Calculated properties

intermetallic Fe<sub>5</sub>Co(116) (P4/mmm); r2SCAN meta-GGA; E<sub>vac</sub> − E<sub>F</sub>: 4.11 eV
Ti<sub>8</sub>Si (titanium silicide) (I4/mmm); r2SCAN meta-GGA; bandwidth of hyperbolic dispersion: 0.00 eV; chroma: 2; CIE L*: 77; red–green coordinate a*: 2; color coordinate b*: -1; minimum plasma frequency over polarization directions: 2.83 eV
Zr<sub>3</sub>Ti<sub>2</sub>Ge<sub>3</sub> (zirconium titanium germanide) (P6<sub>3</sub>/mcm); r²SCAN+rVV10, from the optical spectrum; plasma frequency ω<sub>p</sub> of the free electrons: 2.56 eV
Y2O2(O2) (C2/m), temperature: 300, mass of: O, mass: 64.0; Boltzmann equation in r²SCAN, with O's mass set to 64; average lattice thermal conductivity at 300 K (BTE, r2SCAN) with the atomic mass of one element changed: 12.47 W/m·K; lattice thermal conductivity along the most conductive direction at 300 K (BTE, r2SCAN, atomic mass of one element changed): 13.69 W/m·K; smallest principal component of the lattice thermal conductivity tensor at 300 K from the Boltzmann transport equation with r²SCAN and a modified mass for one element: 11.68 W/m·K; κ<sub>L</sub>,max/κ<sub>L</sub>,min at 300 K (r²SCAN, BTE, mass of one element modified): 1.17; mean phonon thermal conductivity of the isotopically pure crystal at 300 K from the Boltzmann transport equation in r2SCAN, with the mass of one element altered: 12.49 W/m·K; mean relative phonon linewidth at 300 K (BTE, r2SCAN, one element's mass changed): 1.02 %
stannite CuZn<sub>2</sub>InS<sub>4</sub>; r²SCAN+rVV10; cell volume per atom: 20.1 Å³ per atom
Na3LaO3 (P-31m); HSE06 hybrid DFT; calculated smallest valence-to-conduction band separation at the same k-point: 4.27 eV; mass per unit volume: 3.86 g/cm3; E<sub>hull</sub> (compound itself excluded from the hull): 134 meV/atom
LuMn6AlGe5 (P6mm); r2SCAN meta-GGA (remark: the magnetic order is undecided); largest atom-resolved magnetic moment: 2.64 Bohr magnetons; volume magnetization μ<sub>0M</sub>: 0.00 T; spin polarization ratio at the Fermi energy (absolute value): 0.00 %; energy of the lowest non-ferromagnetic order relative to the ferromagnetic state: -3 meV per magnetic atom
Ti<sub>6</sub>CN (P-31c); r2SCAN meta-GGA; bandwidth of hyperbolic dispersion: 0.00 eV; chroma: 5; CIE L*: 77; red–green coordinate a*: 1; color coordinate b*: 5; minimum plasma frequency over polarization directions: 1.67 eV
K2BeSnTe4 (I-42m); perturbation theory (r²SCAN); ε<sub>∞</sub> used in AMSET: 6.6
KMnTe<sub>2</sub> (potassium manganese telluride) (I-4m2), (114) surface; r2SCAN meta-GGA; E<sub>vac</sub> − E<sub>F</sub>: 4.44 eV
Sr<sub>2</sub>CaBN<sub>3</sub> (P4/mmm); DD-RSH-CAM with spin-orbit coupling; calculated DD-RSH-CAM minimum direct gap minus fundamental gap: 0.01 eV
VSb<sub>6</sub>O<sub>12</sub> (R-3); r2SCAN meta-GGA; cell volume per atom: 15.1 Å³ per atom
LaPdCd2 (Cmcm), (170) surface; r²SCAN+rVV10; E<sub>vac</sub> − E<sub>F</sub>: 3.31 eV
CaHf(BO<sub>3</sub>)<sub>2</sub> (R-3); PBE0; cell volume per atom: 11.3 Å³ per atom
BiSc<sub>4</sub>Te<sub>3</sub> (bismuth scandium telluride) (Cmmm); r²SCAN+rVV10; shear modulus μ: 36 GPa; Young's modulus: 91 GPa
Cs<sub>3</sub>SnTe<sub>3</sub> (cesium tin telluride) (C2/c); r²SCAN+rVV10; net spin moment: 0.00 μB per atom
CaRh<sub>2</sub>O<sub>4</sub> (calcium rhodium oxide) (Pnma), start: r²SCAN; GW (G₀W₀@r²SCAN); calculated bandgap: 2.24 eV
Rh2ZnH2 (I4/mmm); r²SCAN, with independent particles; optical constant k of the film at 193 nm: 1.28; film refractive index at 193 nm: 2.38; absorber thickness for OD = 3 at λ = 193 nm: 81 nm
ilmenite NaBiO3 (R-3); Kwant, on bands from HSE06 with spin-orbit coupling (remark: or more, for an indirect gap, without phonons); zero-bias tunneling resistance: 5 log₁₀ of Ω cm²
SrGd2Se4 (I-42d); Meep, on r²SCAN with the gap of HSE06; polarization extinction ratio (PER) of the wire grid at 365 nm: 8.5 dB; wire-grid polarizer transmittance at 365 nm: 83 %
intermetallic Zr<sub>2</sub>CoCuSn<sub>2</sub> (P3m1); r2SCAN meta-GGA; calculated bandgap: 0.00 eV
Li<sub>2</sub>MgSiS<sub>4</sub> (Pmn2<sub>1</sub>), temperature: 300; Boltzmann equation in PBEsol; directionally averaged lattice thermal conductivity κ<sub>l</sub> at 300 K from the phonon BTE with PBEsol force constants: 7.28 W/m·K; lowest directional κ<sub>L</sub> at 300 K from the PBEsol phonon Boltzmann transport equation: 4.63 W/m·K; PBEsol-BTE phonon thermal conductivity anisotropy factor (maximum/minimum) at T = 300 K: 1.86; mean relative phonon linewidth at 300 K (BTE, PBEsol): 1.20 %; κ<sub>C</sub>/(κ<sub>P</sub> + κ<sub>C</sub>) at T = 300 K (PBEsol phonon BTE): 2.19 %
MgNi4As2 (P42/mnm); Meep, on r²SCAN; polarization extinction ratio (PER) of the wire grid at 365 nm: 24.6 dB; wire-grid polarizer transmittance at 365 nm: 65 %
Lu2WO6 (P2/c); r2SCAN meta-GGA; formation enthalpy: -3.28 eV/atom
UHf<sub>4</sub>N<sub>6</sub> (uranium hafnium nitride) (Cmcm); r²SCAN+rVV10, from the optical spectrum; plasma frequency ω<sub>p</sub> of the free electrons: 2.20 eV
Gd<sub>3</sub>AlO (gadolinium aluminum oxide) (Pm-3m); r2SCAN meta-GGA (remark: without scattering by electrons or spins; metallic, and in good metals electrons carry most of the heat; the lattice part leaves out scattering by electrons, so may be too high); lattice contribution to the thermal conductivity along a at 300 K (Boltzmann transport, r2SCAN functional): 7.33 W/m·K; r2SCAN lattice thermal conductivity κ<sub>L</sub> in the b direction at 300 K from the phonon Boltzmann equation: 7.33 W/m·K; κ<sub>ph</sub> ∥ c (300 K, BTE, r2SCAN): 7.33 W/m·K; r2SCAN-BTE orientationally averaged lattice thermal conductivity at 300 K in the isotopically pure limit: 7.49 W/m·K; highest principal lattice thermal conductivity (LTC) at 300 K from an r2SCAN phonon BTE calculation: 7.33 W/m·K
Ac3Zn8 (Immm); r²SCAN, with independent particles; optical constant k of the film at 365 nm: 2.66; film refractive index at 365 nm: 2.10
rhombohedral yttrium oxyfluoride; HSE06 hybrid DFT; BTE-calculated a-axis lattice thermal conductivity κ<sub>L</sub> at T = 300 K at the HSE06 level: 7.04 W/m·K; lattice contribution to the thermal conductivity along b at 300 K (Boltzmann transport, HSE06 hybrid functional): 7.04 W/m·K; c-axis κ<sub>l</sub> at T = 300 K obtained by solving the BTE at the HSE06 level: 4.61 W/m·K; mean free path above which phonons carry half of the heat at 300 K (Boltzmann transport, HSE06): 16.7 nm; mean lattice contribution to the thermal conductivity at 300 K with all elements monoisotopic (Boltzmann equation, HSE06): 6.23 W/m·K; τ<sub>4ph</sub>⁻¹/τ<sub>tot</sub>⁻¹ for heat-carrying phonons at T = 300 K (HSE06, Boltzmann equation): 7.0 %
Th<sub>2</sub>NiC<sub>2</sub> (thorium nickel carbide) (I4/mmm); r2SCAN meta-GGA; net spin moment: 0.00 μB per atom
CuMgVO4 (Cmcm); r²SCAN+U (remark: without LO-TO splitting); highest optical phonon frequency at Γ: 874 1/cm
AgZnGaS3 (Cm); r2SCAN meta-GGA; highest principal lattice thermal conductivity (LTC) at 300 K from an r2SCAN phonon BTE calculation: 3.73 W/m·K
LaFeSi (P4/nmm); r2SCAN meta-GGA; cell volume per atom: 20.7 Å³ per atom